First-principles data

When Ru diffusion along the Σ5 (310)[001] symmetric tilt grain boundary in fcc Rh is calculated with RPBE (remark: the same calculation in r2SCAN missed its lab check; not relaxed in its magnetic state), the solute segregation energy from the preferred site in bulk rhodium (negative for binding) is -0.08 eV.